First-principles data

gaseous Co(vtms)(CO)2(NO), name: dicarbonyl(nitrosyl)(vinyltrimethylsilane)cobalt by B2GP-PLYP-D3(BJ)//ωB97X-D3(BJ) (remark: not checked against measurements; the double hybrid and the other functionals disagree; spin-contaminated) => vertical electron affinity (VEA) -0.36 eV
gaseous MoCl5(SMe), name: pentachloro(methanethiolato)molybdenum by r²SCAN-D4//ωB97X-D3(BJ) (remark: not checked against measurements) => vertical electron affinity (VEA) 3.39 eV
gaseous WCl5(OtBu), name: (tert-butoxo)pentachlorotungsten by ωB97M-V//ωB97X-D3(BJ) (remark: not checked against measurements; far from the other functionals) => vertical electron affinity (VEA) 3.68 eV, EA_ad 3.94 eV, vertical detachment energy of the anion 4.12 eV